- Ni3 Si2 Zr1 in C2/m, no. 12: r2SCAN net magnetization 0.00 μB/atom
- Ca7 Co2 O12 Y1 in R3, no. 146: r²SCAN+U (remark: the magnetic order is undecided) net magnetization 0.05 μB/atom